Computed values

- orthorhombic TiCu₂P (space group Cmcm): linear response in r²SCAN electron-phonon coupling λ 0.46
- orthorhombic V₂Pd (space group Fmmm): r2SCAN share of sunlight that a flat surface absorbs 35 %, plasmonic quality −ε1/ε2 at 633 nm 0.03, reflectance at 633 nm 61 %, transmittance of daylight through a film 10 nm thick 15 %, contrast of the reflectance between polarisations at 633 nm 10 points, mean ε2 of the transitions between bands from 800 to 2500 nm 50.1
- monoclinic CaGeP₂S₆ (space group Pc): r2SCAN net moment 0.00 μB per atom
- K2CdSnS4 (space group Pc): r²SCAN, of the electrons alone, at long wavelengths refractive index 2.049, birefringence 0.086